Calculated properties

Ti-doped SnO2 (P42/mnm, 4.17% of Sn sites substituted, 1.1×10²¹ cm⁻³), periodic neutral impurities, r2SCAN lattice of the undoped host, spin-orbit coupling neglected / LAK on r2SCAN geometries (remark: not checked against measurements) / mean energy of the third-lowest Ti d level in the conduction band (above the valence band edge) 5.48 eV / bottom of the third-lowest Ti d level in the conduction band (above the valence band edge) 5.06 eV / top of the third-lowest Ti d level in the conduction band (above the valence band edge) 5.86 eV / filling of the third-lowest Ti d level in the conduction band 0.0 % / share on Ti of the third-lowest Ti d level in the conduction band 40 %